Simulation summary

HSE06 hybrid DFT gives Ca4CuAgN2 (No. 38) a theoretical band gap of 0.00 eV.